First-principles data

Q: What does r2SCAN give for Li7Hf14N18 [P-31m, trigonal]?
A: The ΔEf is -1.7 eV atom⁻¹.

Task: estimate the r2SCAN result for Yb3MnCo4Ni [Imma].
Answer: ΔEf -0.1 eV atom⁻¹